Calculated properties

An In atom (bonded to 5 O and 1 H; to 6 O without the defect; 1.89 Å from the defect) at interstitial H (charge -1; as H on metal; nearest metals Zn at 1.7 Å, In at 1.9 Å, Zn at 2.9 Å, In at 2.9 Å and In at 3.4 Å) in underdense amorphous InGaZnO4 of density 5.53 g/cm³ was studied in LAK on r²SCAN geometries (remark: such values missed their lab check, which had only other elements; a learned potential made the glass; usually not the lowest form at this charge), where its C_Q(¹¹⁵In) equals -137 MHz.